{"formula": "Y3ZrC2H4", "sg": "P-3m1", "xc": "r2SCAN meta-GGA", "magnetic moment [Bohr magnetons per atom]": 0.0}
{"formula": "NbSF3", "sg": "Imm2", "xc": "r²SCAN+D4", "magnetic moment [Bohr magnetons per atom]": 0.0}
{"formula": "BiHg2BeF7", "sg": "P1, No. 1", "xc": "r2SCAN meta-GGA", "magnetic moment [Bohr magnetons per atom]": 0.0}
{"formula": "strontium titanate", "sg": "R3m, No. 160", "xc": "r2SCAN meta-GGA", "magnetic moment [Bohr magnetons per atom]": 0.0}